At the OFR2 level, rhombohedral Zn₃Be₂SSe₄ (R3m) shows an atomic volume of 20 A^3/atom.